First-principles data

Formula	Symmetry	System	Method	Remark	Result
CaAg	Cmcm	-0.5% biaxial strain in the (001) plane	MACE-MPA-0 (machine-learned potential)	-	strain energy per atom 0.162 meV per atom; mean in-plane stress σ_∥ (positive = tensile) -0.193 GPa
w-BN	-	biaxial ε_∥ = -1.5%, (0001) plane	PET-OMat-S (machine-learned potential)	-	strain energy per atom 9.573 meV per atom; mean in-plane stress σ_∥ (positive = tensile) -17.36 GPa
GeO₆SnZn₂	R3	biaxial ε_∥ = -1.5%, (101̄0) plane	rigid-ion Morse (force field)	-	strain energy per atom 5.850 meV per atom; mean in-plane stress σ_∥ (positive = tensile) -6.223 GPa
β-N₄Si₃	-	uniaxial strain ∥ [0001]: +1.6%	MACE-MPA-0 (machine-learned potential)	-	strain energy per atom 3.688 meV per atom; stress along the uniaxial loading direction (positive for tension) 6.897 GPa
vanadium molybdenum oxide V₃MoO₆	R3	uniaxial strain ∥ [0001]: +1.2%	PET-OMat-S (machine-learned potential)	doubtful: it relaxed to a cell whose proportions differ from the given one's by over 8%	strain energy per atom 0.797 meV per atom; stress along the uniaxial loading direction (positive for tension) 1.951 GPa
rock-salt BaTe	Fm-3m	-2.4% uniaxial strain along [001]	PET-OMat-S (machine-learned potential)	-	strain energy per atom 5.696 meV per atom; stress along the uniaxial loading direction (positive for tension) -1.791 GPa
In₅S₂Te₃	I4/mmm	[100] axis strained by -4.5%, remaining dimensions unchanged	PET-MAD-S 1.6 (machine-learned potential)	-	strain energy per atom 14.57 meV per atom; stress along the uniaxial loading direction (positive for tension) -3.941 GPa
Br₂H₈N₄Zn	C2/m	biaxial ε_∥ = -1%, (001) plane	DFT (r2SCAN)	-	strain energy per atom 0.510 meV per atom; mean in-plane stress σ_∥ (positive = tensile) -0.535 GPa
zirconium chloride ZrCl₃	P6₃/mcm	biaxial ε_∥ = +1%, (112̄0) plane	PBE+D3(BJ)	-	strain energy per atom 0.833 meV per atom; mean in-plane stress σ_∥ (positive = tensile) 0.593 GPa
cesium copper oxide CsCuO₂	Cmcm	biaxial ε_∥ = -0.75%, (001) plane	PET-MAD-S 1.6 (machine-learned potential)	-	strain energy per atom 0.624 meV per atom; mean in-plane stress σ_∥ (positive = tensile) -0.601 GPa
hafnium oxide HfO₂	P4₂/nmc	-3% biaxial (001) strain at constant perpendicular cell length	PET-OMAD-S (machine-learned potential)	-	strain energy per atom 39.89 meV per atom; mean in-plane stress σ_∥ (positive = tensile) -21.23 GPa
hafnium tantalum molybdenum carbide HfTa₂Mo₂C₅	C2/m	shear strain of +3% between the [100] and [010] directions	MACE-MPA-0 (machine-learned potential)	-	strain energy per atom 7.356 meV per atom; shear stress component 7.011 GPa
ScAlO3	R3c	+3% biaxial strain in the (0001) plane	rigid-ion Morse (force field)	-	strain energy per atom 25.75 meV per atom; mean in-plane stress σ_∥ (positive = tensile) 13.21 GPa
HCdOCl	P63mc	+2.4% uniaxial strain along [11-20], other dimensions held	PET-OMat-S (machine-learned potential)	-	strain energy per atom 2.158 meV per atom; stress along the uniaxial loading direction (positive for tension) 1.738 GPa
Ga-II	I4̄3d	+1% biaxial (111) strain at constant perpendicular cell length	PET-OMAD-S (machine-learned potential)	-	strain energy per atom -0.349 meV per atom; mean in-plane stress σ_∥ (positive = tensile) 0.995 GPa
SrPbTi2O6	P4/mmm	+2% biaxial strain in the (001) plane	DFT (LDA)	-	strain energy per atom 10.71 meV per atom; mean in-plane stress σ_∥ (positive = tensile) 7.391 GPa
tin molybdenum sulfide SnMoS₄	P6̄m2	biaxial ε_∥ = +1.2%, (0001) plane	vdW-DF-C09	-	strain energy per atom 3.892 meV per atom; mean in-plane stress σ_∥ (positive = tensile) 2.595 GPa
indium gallium aluminum phosphide InGa₃Al₂P₆	P4̄m2	biaxial ε_∥ = -2%, (110) plane	DFT-PBEsol	-	strain energy per atom 7.020 meV per atom; mean in-plane stress σ_∥ (positive = tensile) -2.676 GPa
hafnium zirconium selenide HfZrSe₄	-	atomically thin sheet, in-plane strain: +2.4%, biaxial	DFT-PBE	-	strain energy per atom 10.78 meV per atom; mean in-plane stress (σ_xx + σ_yy)/2 (negative in compression) 1.732 N/m
scandium indium aluminum oxide Sc₂InAlO₆	R3	biaxial ε_∥ = +2%, (0001) plane	DFT-PBEsol	-	strain energy per atom 10.36 meV per atom; mean in-plane stress σ_∥ (positive = tensile) 7.692 GPa
intermetallic CoAg	P6̄m2	uniaxial strain ∥ [112̄0]: -2.4%	EAM (force field)	-	strain energy per atom 4.009 meV per atom; stress along the uniaxial loading direction (positive for tension) -3.867 GPa
titanium cobalt silicide TiCoSi	Pnma	uniaxial strain ∥ [010]: -1.5%	PET-MAD-S 1.6 (machine-learned potential)	-	strain energy per atom 1.366 meV per atom; stress along the uniaxial loading direction (positive for tension) -2.298 GPa
TaNb3N4	P-6m2	+0.5% biaxial strain in the (10-10) plane	MACE-MPA-0 (machine-learned potential)	-	strain energy per atom 1.107 meV per atom; mean in-plane stress σ_∥ (positive = tensile) 3.241 GPa
GeO₈Si₃	P2/m	uniaxial strain ∥ [100]: +2%	PET-MAD-S 1.6 (machine-learned potential)	-	strain energy per atom 2.912 meV per atom; stress along the uniaxial loading direction (positive for tension) 5.644 GPa
Ag6GeCrS8	Pm	-2% biaxial strain in the (010) plane	PET-OMAD-S (machine-learned potential)	-	strain energy per atom 4.153 meV per atom; mean in-plane stress σ_∥ (positive = tensile) -1.488 GPa
lead tantalum oxide PbTa₂O₆	Pnma	uniaxial strain ∥ [001]: +0.8%	PET-OMAD-S (machine-learned potential)	-	strain energy per atom 0.394 meV per atom; stress along the uniaxial loading direction (positive for tension) 1.177 GPa
lithium magnesium indium oxide LiMg₆InO₈	P4/mmm	biaxial ε_∥ = -0.75%, (110) plane	DFT-PBE	-	strain energy per atom 1.294 meV per atom; mean in-plane stress σ_∥ (positive = tensile) -2.459 GPa
AcN	P63mc	+0.75% biaxial strain in the (0001) plane	DFT (r2SCAN)	-	strain energy per atom 0.582 meV per atom; mean in-plane stress σ_∥ (positive = tensile) 0.510 GPa
BiPd	P63/mmc	+2.4% uniaxial strain along [1-100], other dimensions held	CHGNet 0.3.0 (machine-learned potential)	-	strain energy per atom 2.415 meV per atom; stress along the uniaxial loading direction (positive for tension) 1.471 GPa
tantalum titanium vanadium carbide Ta₂TiVC₄	Pmmm	+1.6% biaxial (010) strain at constant perpendicular cell length	PET-OMat-S (machine-learned potential)	-	strain energy per atom 11.52 meV per atom; mean in-plane stress σ_∥ (positive = tensile) 10.45 GPa
B₂NP	-	atomically thin sheet, in-plane strain: -3%, biaxial	DFT (r2SCAN)	-	strain energy per atom 52.76 meV per atom; mean in-plane stress (σ_xx + σ_yy)/2 (negative in compression) -8.624 N/m
cubic BaO₃Zr	Pm3̄m	uniaxial strain ∥ [111]: -1%	DFT (LDA)	-	strain energy per atom 1.070 meV per atom; stress along the uniaxial loading direction (positive for tension) -2.403 GPa